Computed values

## tetragonal ZrNbNi<sub>2</sub>Ge<sub>4</sub> (space group P4mm), neutral Ge vacancy (site 1 of 3), supercell of 32 atoms
r²SCAN results
mean radial displacement of the defect's first coordination shell (positive outward): -0.155 Å
largest host-atom relaxation distance: 0.160 Å

## orthorhombic SrMgPd(100) surface (space group Pnma), d<sub>slab</sub> = 15.0 Å
r2SCAN+D3(BJ)-ATM results
surface formation energy: 1.03 J/m2

## trigonal Pd<sub>2</sub>PTe<sub>3</sub> (space group P-3m1)
optB88-vdW results
DOS within ~0.4 eV of E<sub>F</sub>: 0.460 states/eV per atom

## tetragonal TiTaV<sub>2</sub>Ge<sub>2</sub> (space group P4mm), Zr dopant on a Ta site, substituted fraction x = 1/4
r²SCAN results
ΔE<sub>sub</sub>: -0.82 eV

## Ti2Ta2C3 (space group P-1), Sn substituting for Ta, 1 in 8
HSE06 results
DOS within ~0.4 eV of E<sub>F</sub>: 0.244 states/eV per atom

## orthorhombic CaBiO<sub>2</sub>I(110) surface (space group Cmcm), d<sub>slab</sub> = 15.7 Å
HSE06 results
E<sub>vac</sub> − E<sub>CBM</sub>: 2.01 eV

## tetragonal Ca<sub>2</sub>CoNiN<sub>2</sub> (space group P4<sub>2</sub>/mnm), P dopant on a N site, substituted fraction x = 1/8
PBEsol results
ΔE<sub>sub</sub>: 1.95 eV

## HgGaSbTe (space group R3m)
PET-OMAD-S (machine-learned potential) results
C<sub>44</sub>: 17.07 GPa
ν (Hill average): 0.313
longitudinal wave speed c<sub>L</sub> in a polycrystal: 3.138 km s⁻¹
transverse acoustic velocity v<sub>T</sub> in polycrystalline form: 1.636 km s⁻¹
Debye temperature Θ<sub>D</sub> from the average sound velocity: 172.9 K

## rhombohedral B<sub>4</sub>PAsSb<sub>2</sub> (space group R3m)
PBEsol results
softest optical mode frequency at q = 0 (negative if unstable): 78.77 cm^-1

## orthorhombic Bi<sub>2</sub>O<sub>3</sub>(010) surface (space group Pbcn), d<sub>slab</sub> = 5.2 Å
HISS results
remark: doubtful: it includes the strain energy of another functional's geometry
surface formation energy: 0.20 J/m2

## CaMg4Ir (space group Pmma), Mn substituting for Ir, 1 in 4
HSE06 results
DOS within ~0.4 eV of E<sub>F</sub>: 0.457 states/eV per atom
spin polarization ratio near the Fermi energy: -4.48 %
total spin moment per cell: 3.912 Bohr magnetons
maximum spin magnetic moment on a single atom: 4.517 Bohr magnetons

## orthorhombic RbKMg<sub>6</sub>Cd<sub>2</sub>P<sub>6</sub> (space group Fmm2)
PET-MAD-S 1.6+D3(BJ) (machine-learned potential) results
Hill-averaged shear modulus G<sub>H</sub>: 19.05 GPa
modulus of elasticity (Hill average): 48.08 GPa
highest Γ-point phonon frequency of the simulation cell: 403.5 cm^-1
mixing energy relative to KMg<sub>3</sub>CdP<sub>3</sub> and RbMg<sub>3</sub>CdP<sub>3</sub> in the Pmm2 structure: 0.694 meV per atom
ν (Hill average): 0.262
longitudinal wave speed c<sub>L</sub> in a polycrystal: 4.438 km s⁻¹

## hexagonal TaMo<sub>3</sub>S<sub>6</sub>Se<sub>2</sub> (space group P-6m2), Cl dopant on a Se site, substituted fraction x = 1/8
r2SCAN+D3(BJ) results
lattice parameter a: 3.232 Å
unit cell dimension c: 24.95 Å
avg. dopant–NN distance (3 neighbors): 2.522 Å
volume change per atom: -0.380 %

## trigonal CeTi<sub>2</sub>O<sub>6</sub>(11-20) surface (space group P-31m), d<sub>slab</sub> = 10.1 Å
HSE06 results
calculated direct band gap: 3.727 eV
expt.: bulk CeTi2O6 (C2/m): band gap 2.7 eV

## rhombohedral Nb<sub>3</sub>V<sub>3</sub>Pt<sub>2</sub> (space group R32)
r²SCAN results
lattice parameter a: 7.049 Å
unit cell dimension c: 8.669 Å
density: 10.97 g/cc
mean nearest-neighbour distance: 2.557 Å
shortest nearest-neighbor distance: 2.496 Å

## orthorhombic BeZnS<sub>2</sub> (space group Pna2<sub>1</sub>)
PBEsol results
harmonic mean of the directional hole effective masses: 0.555 m₀
Hill-averaged shear modulus G<sub>H</sub>: 47.19 GPa
modulus of elasticity (Hill average): 120.0 GPa
ν (Hill average): 0.271
longitudinal wave speed c<sub>L</sub> in a polycrystal: 6.565 km s⁻¹